We ran r2SCAN+rVV10 on one K atom on unsupported monolayer h-BN with one missing B atom (at the transition state for passing through) and found that its deformation energy of the sheet is 2.44 eV.
When AlMe3 adsorbed on hydroxylated wurtzite ZnO(0001), with 5.6 bridging OH per nm² (coverage 0.92 per nm², intact) is calculated with HSE06-D3//r2SCAN+rVV10 (remark: not checked against measurements; partly dissociated, with a bond stretched by over 18%; the slab has an unscreened polarization field; at best metastable, as a reacted form is lower in r2SCAN+rVV10; a bond of the surface opens), the adsorption energy (against half a free Al2Me6 molecule) is -1.82 eV.
When a vacant tantalum site at a stacking fault lying in the (0001) plane of TaSi2 (P6222) (with a shift of 1/6[2-1-10]) is calculated with PBEsol on r2SCAN geometries (remark: not checked against measurements), the segregation energy (on the site nearest the fault plane, negative if bound) is 0.604 eV and the segregation energy (on the lowest site near the fault, negative if bound) is 0.253 eV.
We ran r²SCAN on an O atom (bonded to 4 In; 3.91 Å from the defect) at an O vacancy holding one H (charge +1; as H on metal; the missing O was bonded to 3 In and 1 Ga; nearest metals Ga at 1.8 Å, In at 2.2 Å, In at 2.3 Å, In at 2.3 Å and In at 3.4 Å) in amorphous oxide with a metal composition of In:Ga:Zn = 5:1:3 (remark: such values missed their lab check; a learned potential made the glass) and found that its quadrupole coupling C_Q of ¹⁷O is 2.63 MHz and its field-gradient asymmetry η is 0.80.
When a Zn atom (bonded to 4 O; 2.82 Å from the defect) at interstitial H (charge -1; as a hydroxyl; nearest metals Ga at 2.3 Å, Zn at 2.5 Å, In at 2.7 Å, In at 2.8 Å and Zn at 2.8 Å) in amorphous oxide with a metal composition of In:Ga:Zn = 2:1:1 is calculated with HSE06 on r2SCAN geometries (remark: such values missed their lab check; a learned potential made the glass; it may ionize in a larger cell; metals trap two of the electrons, and in HSE06 such forms are almost never as stable as charge +1; includes a lasting rearrangement of the glass), the quadrupole coupling C_Q of ⁶⁷Zn is -15.3 MHz.
When Al on Si's site next to In on Si's site in diamond cubic Si (Fd-3m) (charge -1, spin 1/2, about C3v symmetry, nucleus: Si with 3 Si at 2.33 to 2.34 Å and 1 In at 2.52 Å, 4.17 Å from the atom with the most spin, mean of 3 alike) is calculated with HSE (remark: the isotropic part lacks core polarization), the principal ²⁹Si hyperfine value (smallest in size) is -2.07 MHz, the principal ²⁹Si hyperfine value (middle in size) is -2.75 MHz and the principal ²⁹Si hyperfine value (largest in size) is -12.5 MHz.
We ran HSE on an oxygen vacancy in an O-excess (1.8 nm⁻²) stack of amorphous SiO2 between W(110) electrodes (6.0 Å from the electrode's outer plane at interface 2, in the amorphous SiO2, at a site bonded to 2 Si, 8.8×10¹³ per cm²) (remark: one site in one model; not checked against measurements) and found that its formation energy at the electrode's Fermi level (against O2 molecules) is 5.44 eV, its scavenging energy to move this site's O into the electrode (negative if favourable) (between the electrode's inner atoms) is 6.30 eV and its energy to move this site's O to the nearer interface (negative if favourable) is 1.64 eV.
When wurtzite GaN with Mg on 8.33% of the cation sites and Ti on 8.33% of the cation sites ((0001) film at -2% biaxial strain, one quasi-random Ga40Mg4Ti4N48 cell) is calculated with GGA-PBEsol (remark: not checked against measurements), the longitudinal sound speed along c at open circuit is 7.98 km/s.
We ran r²SCAN on interstitial O in Cu2Al3 (P-3m1) (remark: not checked against measurements) and found that its formation energy relative to that of O's most stable site (extreme Cu-rich limit, where a native defect costs no energy) is 0.85 eV, its formation energy relative to that of O's most stable site (extreme Al-rich limit, where a native defect costs no energy) is 1.32 eV and its formation energy relative to that of O's most stable site (chemical potentials midway between their two extremes) is 1.09 eV.
We ran LAK on r2SCAN geometries on bulk InAs (F-43m) in which Ga substitutes for 6.25% of the In (N_Ga = 1.1×10²¹ cm⁻³) (periodic array of neutral dopants, at the undoped r2SCAN+rVV10 lattice, no spin-orbit coupling) (remark: not checked against measurements) and found that its band velocity relative to the undoped band's (corrected for the array's band folding, conduction band, at the level that one electron per dopant would reach) is 1, its spectral weight kept by the unfolded band (conduction band, at the level that one electron per dopant would reach) is 97 %, its share of the band on Ga (conduction band, at the level that one electron per dopant would reach) is 4.5 % and its share of the band on the replaced atom before doping (conduction band, at the level that one electron per dopant would reach) is 3.4 %.
When a free-standing HfO2 slab (parent phase: antipolar orthorhombic Pbca, orientation: (100), cation layers: 6) (indexed on a 10.0 × 5.2 × 5.0 Å cell, at +1.5% biaxial strain, bare) is calculated with LDA on r2SCAN+rVV10 geometries (remark: not checked against measurements; it may have no barrier to the lower form; only metastable), the surface energy (mean of both faces, relative to the equally strained crystal) is 2.06 J/m2, the energy relative to the bulk monoclinic (P21/c) phase without strain is 649.3 meV per cation and the magnitude of the difference between its faces' vacuum levels is 0.00 eV.
We ran PBE0-D3(BJ) on gaseous BCl2(NCO) and found that its B-Cl distance (centre to ligand) is 1.743 Å, its B-N distance (centre to ligand) is 1.405 Å, its intrinsic atomic orbital charge on the central B is 0.29 e and its Bader charge on the central B is 2.17 e.
We ran r²SCAN on an O atom (bonded to 2 In, 1 Ga and 1 Zn; 2.23 Å from the defect) at an O vacancy holding two H (charge +2; as one H on metal and a hydroxyl; the missing O was bonded to 2 In and 2 Ga; nearest metals Ga at 1.8 Å, Ga at 2.2 Å, In at 2.4 Å, In at 2.5 Å and Zn at 3.5 Å) in amorphous oxide with a metal composition of In:Ga:Zn = 4:2:3 (remark: not checked against measurements; a learned potential made the glass; without the cell's charged background, about 0.2 eV higher per unit of positive charge; with the core hole its sign may differ) and found that its initial-state O 1s binding-energy shift (relative to its element's mean in the defect-free film) is 0.74 eV and its initial-state O 1s binding-energy shift (relative to the same atom without the defect) is 0.61 eV.
We ran detailed balance with unit sticking on r2SCAN+rVV10//rev-vdW-DF2 on CH3CH(CH3)CH3* on Ru(0001) (remark: the same calculation in rev-vdW-DF2 missed its lab check on binding energies) and found that its log10 of the desorption rate constant in s⁻¹ (200 °C) is 8.3, its log10 of the desorption rate constant in s⁻¹ (300 °C) is 9.5 and its log10 of the desorption rate constant in s⁻¹ (400 °C) is 10.3.
When gaseous BEt (name: ethylboron) is calculated with binary-encounter-Bethe (BEB) theory on Hartree-Fock orbitals with an ωB97M-V threshold (remark: not checked against measurements), the total electron-impact ionization cross section at 10 eV is 0.311 Å², the total electron-impact ionization cross section at 12 eV is 0.752 Å², the total electron-impact ionization cross section at 15 eV is 1.41 Å², the total electron-impact ionization cross section at 20 eV is 3.08 Å², the total electron-impact ionization cross section at 30 eV is 5.49 Å² and the total electron-impact ionization cross section at 50 eV is 7.39 Å².
When the recoil ejection of Cl from the surface of Ge(111), with one Cl on each top Ge atom (kick along the outward normal to the Cl atom, which has 1 Cl-Ge bond to the surface and is outermost, 1.25 nm² cell at 0 K) is calculated with r²SCAN (remark: this method missed its lab check on differences between elements' cohesive energies), the frozen-atom removal energy (to take neutral Cl far away with every atom frozen) is 3.50 eV.
When the formation of 2 O* from O2* on Ir(111) carrying 1.9 EtCp groups/nm² (1.61 nm² cell) is calculated with harmonic transition-state theory on r2SCAN+rVV10//rev-vdW-DF2 (remark: the same calculation in rev-vdW-DF2 missed its lab check on clean surfaces' barriers; any barrier to entering the layer is left out), the log10 of the reaction probability per collision from the gas (300 °C, if the layer doesn't block it) is 0.0.
We ran r²SCAN on an O atom (bonded to 1 In, 1 Ga and 1 Zn; 3.47 Å from the defect) at an O vacancy (charge +2; the missing O was bonded to 2 In, 1 Ga and 1 Zn; nearest metals Zn at 2.0 Å, Ga at 2.4 Å, In at 2.4 Å, In at 2.4 Å and Zn at 3.2 Å) in amorphous oxide with a metal composition of In:Ga:Zn = 2:1:2 (remark: not checked against measurements; a learned potential made the glass; includes a lasting rearrangement of the glass; without the cell's charged background, about 0.2 eV higher per unit of positive charge; with the core hole its sign may differ) and found that its initial-state O 1s binding-energy shift (relative to its element's mean in the defect-free film) is -0.21 eV and its initial-state O 1s binding-energy shift (relative to the same atom without the defect) is 0.13 eV.
We ran CCSD(T)//ωB97X-D3(BJ) on gaseous SiS2 (name: silicon disulfide) and found that its vertical ionization energy is 10.33 eV and its adiabatic ionization energy is 10.25 eV.
We ran r²SCAN on Al2Pt (Fm-3m) (fluorite-type structure, in tension along [100], other stresses relaxed) (remark: past the first instability in r2SCAN) and found that its transverse strain (perpendicular to the load and to [010], at 40% tensile strain) is -10.8 %, its transverse strain (perpendicular to the load and to [010], at 42.5% tensile strain) is -11.1 %, its transverse strain (perpendicular to the load and to [010], at 45% tensile strain) is -11.4 %, its transverse strain (perpendicular to the load and to [010], at 47.5% tensile strain) is -11.7 %, its transverse strain (perpendicular to the load and to [010], at 50% tensile strain) is -11.9 % and its transverse strain (perpendicular to the load and to [010], at 52.5% tensile strain) is -12.2 %.
When the reaction Ti(CH3)2* + F* + CH4(g) → Ti(CH3)3* + HF(g) at a top Ti atom (originally bonded to 4 O and 2 F) on fluorinated anatase TiO2(101) at an F density of 10.3 per nm² (1.16 nm² cell) is calculated with RPBE//r2SCAN+rVV10 (remark: not checked against measurements; a state may be metastable), the reaction energy of the ligand's uptake is 3.78 eV.
We ran r2SCAN + Landauer transport on Mn substituting for Si at the Σ11 (113)[1-10] symmetric tilt grain boundary in fluorite CoSi2 (1.07 solute atoms per nm²) (remark: this method missed its lab check on pure metals' clean boundaries; what a magnetic solute adds depends strongly on the functional; may not be converged) and found that its specific resistance added to the clean boundary's is -0.37 fΩ m², its specific resistance is 1.62 fΩ m², its mean electron reflection probability is 56.5 % and its Landauer conductance per area is 0.3491 ×10¹⁵ S/m².
When an O atom (bonded to 3 Ga at 1.81 to 2.08 Å) in amorphous-phase Ga2O3 (defect-free, quenched sample 2) is calculated with r²SCAN (remark: such values missed their lab check; a learned potential made the glass), the quadrupole coupling C_Q of ¹⁷O is 5.05 MHz and the field-gradient asymmetry η is 0.33.
We ran r2SCAN+rVV10 on a single Co adatom at an A step (with a square microfacet) of Cu(111) (remark: this method missed its lab check on metal adatoms) and found that its adsorption energy at the step's foot, from the free atom (negative if bound) is -3.911 eV.